monoclinic bismuth oxide (BiO2) (C2/c, #15) was studied in Boltzmann equation in r²SCAN, where its share of the lattice thermal conductivity that is tunnelling between modes at 300 K by the Boltzmann equation in r2SCAN equals 5.70 %, its ratio of the best direction's lattice thermal conductivity to the worst's at 300 K by the Boltzmann equation in r2SCAN equals 1.87, its lattice thermal conductivity in its worst direction at 300 K by the Boltzmann equation in r2SCAN equals 3.42 W/(m K), its mean width of the phonons, as a share of their frequency, at 300 K by the Boltzmann equation in r2SCAN equals 2.17 %, its mean lattice thermal conductivity at 300 K by the Boltzmann equation in r2SCAN equals 4.65 W/(m K) and its mean lattice thermal conductivity in r2SCAN at 300 K in grains of 20 nm equals 2.33 W/(m K).
Within Boltzmann equation in r²SCAN+rVV10, rhombohedral magnesium mercury telluride (MgHgTe2) (R3m, #160) is found to have a share of the lattice thermal conductivity that is tunnelling between modes at 300 K by the Boltzmann equation in r2SCAN of 5.16 %, a ratio of the lattice thermal conductivity in r2SCAN with dispersion forces at 300 K in the best direction to that in the worst of 1.66, a lattice thermal conductivity in r2SCAN with dispersion forces at 300 K in the worst direction of 1.05 W/(m K), a mean width of the phonons, as a share of their frequency, in r2SCAN with dispersion forces at 300 K of 5.7 % and a mean lattice thermal conductivity at 300 K by the Boltzmann equation in r2SCAN of 1.52 W/(m K).
Within Boltzmann equation in r²SCAN, monoclinic AlSbO3 (P2_1/c, #14) is found to have a share of the lattice thermal conductivity that is tunnelling between modes at 300 K by the Boltzmann equation in r2SCAN of 13.08 %, a ratio of the best direction's lattice thermal conductivity to the worst's at 300 K by the Boltzmann equation in r2SCAN of 1.50, a lattice thermal conductivity in its worst direction at 300 K by the Boltzmann equation in r2SCAN of 3.44 W/(m K), a mean width of the phonons, as a share of their frequency, at 300 K by the Boltzmann equation in r2SCAN of 2.41 % and a mean lattice thermal conductivity in r2SCAN at 300 K of 4.52 W/(m K).
tetragonal magnesium mercury cadmium telluride (MgHg2CdTe4) (I-42m, #121) was studied in Boltzmann equation in r²SCAN, where its share of the lattice thermal conductivity that is tunnelling between modes at 300 K by the Boltzmann equation in r2SCAN equals 10.11 %, its ratio of the best direction's lattice thermal conductivity to the worst's at 300 K by the Boltzmann equation in r2SCAN equals 1.43, its lattice thermal conductivity in its worst direction at 300 K by the Boltzmann equation in r2SCAN equals 0.63 W/(m K), its mean width of the phonons, as a share of their frequency, at 300 K by the Boltzmann equation in r2SCAN equals 5.27 % and its mean lattice thermal conductivity in r2SCAN at 300 K equals 0.809 W/(m K).
stannite Cu2ZnSiTe4 (I-42m, #121) was studied in Boltzmann equation in r²SCAN, where its share of the lattice thermal conductivity that is tunnelling between modes at 300 K by the Boltzmann equation in r2SCAN equals 1.37 %, its ratio of the best direction's lattice thermal conductivity to the worst's at 300 K by the Boltzmann equation in r2SCAN equals 1.27, its lattice thermal conductivity in its worst direction at 300 K by the Boltzmann equation in r2SCAN equals 7.32 W/(m K), its mean width of the phonons, as a share of their frequency, in r2SCAN at 300 K equals 1.0 % and its mean lattice thermal conductivity at 300 K by the Boltzmann equation in r2SCAN equals 8.63 W/(m K).
Within Boltzmann equation in r²SCAN, mullite-type Bi2Al4O9 is found to have a share of the lattice thermal conductivity that is tunnelling between modes at 300 K by the Boltzmann equation in r2SCAN of 5.60 %, a ratio of the best direction's lattice thermal conductivity to the worst's at 300 K by the Boltzmann equation in r2SCAN of 1.20, a lattice thermal conductivity in its worst direction at 300 K by the Boltzmann equation in r2SCAN of 7.89 W/(m K), a mean width of the phonons, as a share of their frequency, at 300 K by the Boltzmann equation in r2SCAN of 1.24 % and a mean lattice thermal conductivity in r2SCAN at 300 K of 8.9 W/(m K).
Within Boltzmann equation in r²SCAN, tetragonal copper beryllium gallium sulfide (CuBe2GaS4) (I-42m, #121) is found to have a share of the lattice thermal conductivity that is tunnelling between modes at 300 K by the Boltzmann equation in r2SCAN of 0.77 %, a ratio of the best direction's lattice thermal conductivity to the worst's at 300 K by the Boltzmann equation in r2SCAN of 1.21, a lattice thermal conductivity in its worst direction at 300 K by the Boltzmann equation in r2SCAN of 17.57 W/(m K), a mean width of the phonons, as a share of their frequency, at 300 K by the Boltzmann equation in r2SCAN of 0.79 % and a mean lattice thermal conductivity in r2SCAN at 300 K of 20.1 W/(m K).
Within Boltzmann equation in r²SCAN, orthorhombic gallium aluminum oxide (GaAlO3) (Pna2_1, #33) is found to have a share of the lattice thermal conductivity that is tunnelling between modes at 300 K by the Boltzmann equation in r2SCAN of 17.34 %, a ratio of the best direction's lattice thermal conductivity to the worst's at 300 K by the Boltzmann equation in r2SCAN of 1.23, a lattice thermal conductivity in its worst direction at 300 K by the Boltzmann equation in r2SCAN of 3.95 W/(m K), a mean width of the phonons, as a share of their frequency, at 300 K by the Boltzmann equation in r2SCAN of 1.73 % and a mean lattice thermal conductivity in r2SCAN at 300 K of 4.29 W/(m K).
Within Boltzmann equation in r²SCAN+rVV10, Rb2Mg2Te3 (C2/c) is found to have a share of the lattice thermal conductivity that is tunnelling between modes at 300 K by the Boltzmann equation in r2SCAN of 31.64 %, a ratio of the best direction's lattice thermal conductivity to the worst's at 300 K by the Boltzmann equation in r2SCAN of 1.49, a lattice thermal conductivity in its worst direction at 300 K by the Boltzmann equation in r2SCAN of 0.43 W/(m K), a mean width of the phonons, as a share of their frequency, at 300 K by the Boltzmann equation in r2SCAN of 2.93 % and a mean lattice thermal conductivity in r2SCAN with dispersion forces at 300 K of 0.539 W/(m K).
tetragonal silver cadmium aluminum telluride (AgCd2AlTe4) (I-42m, #121) was studied in Boltzmann equation in r²SCAN+rVV10, where its share of the lattice thermal conductivity that is tunnelling between modes at 300 K by the Boltzmann equation in r2SCAN equals 3.98 %, its ratio of the best direction's lattice thermal conductivity to the worst's at 300 K by the Boltzmann equation in r2SCAN equals 1.01, its lattice thermal conductivity in its worst direction at 300 K by the Boltzmann equation in r2SCAN equals 2.14 W/(m K), its mean width of the phonons, as a share of their frequency, at 300 K by the Boltzmann equation in r2SCAN equals 2.72 % and its mean lattice thermal conductivity at 300 K by the Boltzmann equation in r2SCAN equals 2.14 W/(m K).
orthorhombic Cu2MgSiS4 (Pmn2_1, #31) was studied in Boltzmann equation in r²SCAN, where its share of the lattice thermal conductivity that is tunnelling between modes at 300 K by the Boltzmann equation in r2SCAN equals 3.72 %, its ratio of the best direction's lattice thermal conductivity to the worst's at 300 K by the Boltzmann equation in r2SCAN equals 1.28, its lattice thermal conductivity in its worst direction at 300 K by the Boltzmann equation in r2SCAN equals 4.15 W/(m K), its mean width of the phonons, as a share of their frequency, at 300 K by the Boltzmann equation in r2SCAN equals 2.71 % and its mean lattice thermal conductivity at 300 K by the Boltzmann equation in r2SCAN equals 4.80 W/(m K).
Within Boltzmann equation in r²SCAN, tetragonal silver indium gallium selenide (Ag2InGaSe4) (I-4, #82) is found to have a share of the lattice thermal conductivity that is tunnelling between modes at 300 K by the Boltzmann equation in r2SCAN of 16.43 %, a ratio of the best direction's lattice thermal conductivity to the worst's at 300 K by the Boltzmann equation in r2SCAN of 1.09, a lattice thermal conductivity in its worst direction at 300 K by the Boltzmann equation in r2SCAN of 0.64 W/(m K), a mean width of the phonons, as a share of their frequency, at 300 K by the Boltzmann equation in r2SCAN of 5.89 %, a mean lattice thermal conductivity at 300 K by the Boltzmann equation in r2SCAN of 0.68 W/(m K) and a mean lattice thermal conductivity in r2SCAN at 300 K in grains of 20 nm of 0.424 W/(m K).
ZnAl2O4 spinel (Fd-3m) was studied in Boltzmann equation in r²SCAN, where its share of the lattice thermal conductivity that is tunnelling between modes at 300 K by the Boltzmann equation in r2SCAN equals 3.34 %, its ratio of the best direction's lattice thermal conductivity to the worst's at 300 K by the Boltzmann equation in r2SCAN equals 1.00, its lattice thermal conductivity in its worst direction at 300 K by the Boltzmann equation in r2SCAN equals 29.18 W/(m K), its mean width of the phonons, as a share of their frequency, at 300 K by the Boltzmann equation in r2SCAN equals 0.80 % and its mean lattice thermal conductivity in r2SCAN at 300 K equals 29.2 W/(m K). In experiments on it, the thermal conductivity is 27.3 W/(m K) (ceramic, 97.0% dense, xenon flash).
Within Boltzmann equation in r²SCAN, orthorhombic Sr-Sn compound Sr2Sn (Pnma, #62) is found to have a share of the lattice thermal conductivity that is tunnelling between modes at 300 K by the Boltzmann equation in r2SCAN of 11.88 %, a ratio of the best direction's lattice thermal conductivity to the worst's at 300 K by the Boltzmann equation in r2SCAN of 1.06, a lattice thermal conductivity in its worst direction at 300 K by the Boltzmann equation in r2SCAN of 1.02 W/(m K), a mean width of the phonons, as a share of their frequency, in r2SCAN at 300 K of 2.0 % and a mean lattice thermal conductivity in r2SCAN at 300 K of 1.06 W/(m K).
tetragonal mercury tin arsenide (HgSnAs2) (I-42d, #122) was studied in Boltzmann equation in r²SCAN, where its share of the lattice thermal conductivity that is tunnelling between modes at 300 K by the Boltzmann equation in r2SCAN equals 7.29 % and its mean width of the phonons, as a share of their frequency, at 300 K by the Boltzmann equation in r2SCAN equals 2.36 %.
tetragonal BeCdGe2As4 (I-4, #82) was studied in Boltzmann equation in r²SCAN, where its share of the lattice thermal conductivity that is tunnelling between modes at 300 K by the Boltzmann equation in r2SCAN equals 0.32 %, its ratio of the best direction's lattice thermal conductivity to the worst's at 300 K by the Boltzmann equation in r2SCAN equals 1.26, its lattice thermal conductivity in its worst direction at 300 K by the Boltzmann equation in r2SCAN equals 12.16 W/(m K), its mean width of the phonons, as a share of their frequency, at 300 K by the Boltzmann equation in r2SCAN equals 0.56 % and its mean lattice thermal conductivity in r2SCAN at 300 K equals 14.3 W/(m K).